Calculated properties

Task: estimate the r²SCAN+rVV10 result for the band of the symmetric Si-C stretch of CH3 bonded to Si (mixed with the symmetric Si-O stretch of O bonded to two Si; one mode per cell) at the reacting site before the step O-SiMe3* + WF6 → O-WF5* + SiMe3F (earlier: SiMe3(NMe2) binds at O-H and loses NMe2 as HNMe2) on hydroxylated α-cristobalite SiO₂(101) (single silanols, 4.9 OH/nm²) (cell area 1.6 nm²) (remark: such values missed their lab check in r2SCAN+rVV10; less sure, as it couples to atoms that were held).
Answer: harmonic vibrational frequency 600 1/cm and harmonic frequency with H replaced by D 545 1/cm